Computed values

formula & space group & system & functional & result \\
\hline
rhombohedral Sn$_{4}$AuPt$_{2}$ & R$\bar{3}$m & substitutional indium impurity at the tin site (In$_\text{Sn}$) (6-fold site), 1 in 16 & SOGGA & density of states within about 0.4 eV of the Fermi level 0.342 states/eV per atom \\
monoclinic Cu$_{4}$Ni$_{3}$ & C2/m & (100)-oriented surface, 12.3 Å film & PBEsol & density of states within about 0.2 eV of the Fermi level 0.938 states/eV per atom \\